Computed values

Task: estimate the scattering in proportion to the density of states in r2SCAN with spin-orbit coupling result for CuPt-ordered AlGaAs₂ in R3m (temperature: 300, doping: 20).
Answer: thermopower at room temperature for electron doping of 10²⁰ cm⁻³ in the DOS scattering model 54 μV K⁻¹ and Seebeck coefficient at room temperature and a hole concentration of 10²⁰ cm⁻³ (scattering rate proportional to the DOS) 63 μV K⁻¹

Q: What does r2SCAN+U give for LiGe₂VO₆ in P2₁/c?
A: The formation energy per atom is -2.2 eV/atom.

Q: What does the study of doping limits (r2SCAN, against HSE06's band edges) give for V2Te2O9 in Fdd2?
A: The n-type doping limit below the conduction band minimum is 0.38 eV.

Task: estimate the r2SCAN+rVV10, against HSE06's band edges result for the Si_Se defect in BeCd₃Se₄ in P4̄3m.
Answer: donor level below the CBM 1.49 eV

Q: What does r2SCAN+rVV10 give for CdPb₂I₆ in P3̄1m?
A: The mean atomic volume is 41 A^3/atom.

Task: estimate the r2SCAN+D4 result for ThSmPo₆ in Amm2.
Answer: mean atomic volume 35 A^3/atom

Q: What does DFT (r2SCAN) give for the (10-14) surface of Lu3Fe7Co2 in R-3m?
A: The surface formation energy is 2.1 J/m^2.

Q: What does DFT (r2SCAN) give for the Clᵢ defect in Ti₈GaN₄ in I4/m?
A: The Cl–host binding energy for a single guest atom is -1.30 eV, the change in cell volume induced by one extra chlorine atom is 18.4 Å3 and the change in total cell magnetisation on addition of one chlorine atom is 0.00 Bohr magnetons.

Q: What does r2SCAN+rVV10 give for a (001)-oriented Ga₇BN₈ surface in Cm (remark: from the mean of two faces 0.4 eV apart)?
A: The depth of the conduction band minimum below the vacuum level in semilocal DFT is 3.47 eV and the E_vac − E_VBM (semilocal DFT) is 6.01 eV.

Q: What does DFT (r2SCAN) give for Al₃Hf₄ in P6/mmm?
A: The elongation of the equilibrium crystal shape is 1, the equilibrium morphology flatness is 1.018, the percentage of total facet area from the dominant form in the equilibrium morphology is 35 %, the average surface energy of the equilibrium crystal shape is 2.08 J/m^2, the formation energy of a 5 nm nanoparticle is -0.142 eV/atom and the sphericity of the equilibrium crystal shape is 0.98.

Task: estimate the r2SCAN+rVV10 result for SnBa₂Te₃ in C2/c.
Answer: G 15 GPa and modulus of elasticity 40 GPa

Q: What does r2SCAN+rVV10 give for Th3NbC4 in Pm-3m?
A: The G is 96 GPa and the modulus of elasticity is 240 GPa.

Task: estimate the r2SCAN, against HSE06's band edges result for the Cᵢ defect in A-type dysprosia (remark: 4f levels left out).
Answer: donor level below the CBM 3.15 eV, acceptor transition level relative to the valence band maximum 3.70 eV and energy separation between the deepest defect level and the nearest band edge 2.60 eV

Task: estimate the DD-r2SCANH with spin-orbit coupling result for AsN₉ in P2₁/c.
Answer: Eg^dir − Eg (DD-r2SCANH) 0.05 eV

Q: What does DFT (r2SCAN) give for a (001)-oriented Mg₂Sc₂Y surface in Cmcm?
A: The work function φ is 3.7 eV.

In the lab, ZrSe3 (P21/m) shows an optical gap of 1.2 eV (ZrSe3 type, optical absorption).
Q: What does hybrid DFT (HSE06) give for ZrSe3 in P21/m?
A: The calculated band gap Eg is 0.7 eV.